Computed values

GGA-PBE gives ordered Na0.5Li0.5S (No. 156) (+1.5% biaxial strain in the (0001) plane) a V/N of 20.4 A^3/atom.

r²SCAN gives HfTiSe2Te2 (P2/m) a V/N of 27.7 A^3/atom.